{"compound": "Co2WReO8", "space_group": "P2, #3", "method": "SevenNet-l3i5 (machine-learned potential)", "mean atomic volume [Å^3/atom]": 11.4}
{"compound": "nickel gallium sulfide (NiGa2S4)", "space_group": "C2/m, #12", "method": "rev-vdW-DF2", "a-axis length [Å]": 6.272, "b lattice parameter [Å]": 3.613, "c [Å]": 12.01, "density [g cm⁻³]": 3.982, "⟨dNN⟩ [Å]": 2.285, "lattice angle β of the conventional cell [degrees]": 90.22}
{"compound": "LiCuO2", "space_group": "P3m1, #156", "method": "PBE", "density of states within about 0.2 eV of the Fermi energy [states/eV per atom]": 1.105, "average band velocity magnitude at EF [10⁵ m/s]": 1.245}
{"compound": "GaPb3", "space_group": "P63/mmc", "method": "MACE-MPA-0 (machine-learned potential)", "mean atomic volume [Å^3/atom]": 29.0}
{"compound": "Ti3MoAl8", "space_group": "Imm2, #44", "system": "uniaxial strain ∥ [100]: -1%", "method": "EAM (force field)", "E(ε) − E(0) [meV per atom]": 0.199, "σ (uniaxial, tension positive) [GPa]": -0.371}
{"compound": "tungsten trioxide (WO3)", "space_group": "Pm-3m, #221", "method": "PBE", "Debye temperature derived from elastic moduli [K]": 590.4, "experiment": "WO3 (phase not stated): Debye temperature = 380 K (1 to 55 K, calorimetric, heat capacity)"}
{"compound": "SnSi5Ge6", "space_group": "Pm, #6", "method": "LDA", "remark": "doubtful: it includes the strain energy of another functional's geometry", "formation energy per atom [eV atom⁻¹]": 0.06}
{"compound": "GeZr3O8", "space_group": "C222", "system": "on the lattice of HfZr3O8", "method": "PBE", "remark": "without LO-TO splitting", "highest Γ-point phonon frequency [cm^-1]": 718}
{"compound": "Ag5LiF6", "space_group": "P-3m1, #164", "method": "PBE", "a-axis length [Å]": 3.142, "c [Å]": 19.40, "density [g cm⁻³]": 6.608, "⟨dNN⟩ [Å]": 2.400, "shortest Ag–neighbor distance in the first coordination shell [Å]": 2.494, "maximum first-shell Ag–neighbour separation r_max [Å]": 2.524}
{"compound": "lead titanate (PbTiO3)", "space_group": "R3m, #160", "method": "PBE", "calculated electronic band gap [eV]": 2.38}
{"compound": "Co4HfZrSi4", "space_group": "C2/m", "system": "+0.75% biaxial strain in the (100) plane", "method": "PBE", "maximum first-shell Zr–neighbour separation r_max [Å]": 3.052, "perpendicular strain ε⊥ along the (100) normal [%]": -0.575}
{"compound": "GeSi6C7", "space_group": "R3m", "system": "at 4.5 GPa", "method": "rev-vdW-DF2", "calculated electronic band gap [eV]": 0.00}